a-InGaZnO4, reaction In-O + H2O → In-OH + H-O of one molecule with one In-O bond, at one 2.1 Å bond picked for a low product, with the attacked In bonded to 5 O, and the leaving O to 2 In and 2 Zn at angles of 101°, 119° and 128° to the bond, in the product by r2SCAN+rVV10 (remark: a learned potential made the glass; other bonds change too; the molecule falls apart with no barrier; the attacked bond doesn't fully break) → In(attacked)–O(leaving) distance 2.20 Å, distance between the attacked In and the O of the molecule 2.22 Å, separation of the migrating hydrogen from the molecule-derived oxygen 3.79 Å, O(leaving)–H(transferred) distance 0.99 Å